First-principles data

r2SCAN+rVV10 gives Rb3Pm3PaS8 in R-3m an electron effective mass m_n* (density of states) of 0.49 m0, an effective density of states for electrons at T = 300 K of 8.6e+18 cm⁻³, a separation between the lowest conduction band and the next one of the same spin of 0.20 eV, an energy distance to the bottom of the conduction band of opposite spin of 0.08 eV, a hole DOS effective mass of 8.6 m0 and a valence band effective density of states N_v at 300 K of 6.3e+20 cm⁻³.